{"compound": "Cr", "space_group": "Im-3m", "lab value": "bulk modulus 160 GPa (298 K)", "method": "AM05", "incompressibility [GPa]": 296}
{"compound": "ordered Ge₀.₂₅Si₀.₇₅O₂", "space_group": "C2", "system": "biaxially strained by +2% in the (100) plane", "method": "DFT-PBEsol", "theoretical band-gap energy [eV]": 4.9}